1. Y2ScInN4 [Cm], (010) surface, 6.8 Å film: GGA-PBE specific surface energy 1.85 J/m2
2. ScInN2 [P4/mmm], (110) surface, 9.1 Å film: r²SCAN specific surface energy 1.10 J/m2
3. orthorhombic Co2RuV3Si3 (100) [Imm2, no. 44], 5.8 Å thick film: MACE-MPA-0 (machine-learned potential) specific surface energy 1.56 J/m2
4. orthorhombic NiFeB2 (010) [Pmc2_1, no. 26], 7.8 Å thick film: PET-OMAD-S (machine-learned potential) specific surface energy 2.87 J/m2
5. cubic Li3Sb (111) [Pm-3m, no. 221], 4.7 Å thick film: MACE-MPA-0 (machine-learned potential) specific surface energy 0.40 J/m2
6. ZrTiO4 [I-4m2], (100) surface, 3.9 Å film: PET-OMat-S (machine-learned potential) specific surface energy 0.57 J/m2
7. trigonal ordered Mg0.25Hg0.25Zn0.5O (11-20) [P3m1, no. 156], 5.0 Å thick film: GGA-PBE specific surface energy 0.70 J/m2
8. alpha-Bi2Pd [C2/m], (010) surface, 6.4 Å film: GGA-PBE (remark: doubtful: it includes the strain energy of another functional's geometry) specific surface energy 0.58 J/m2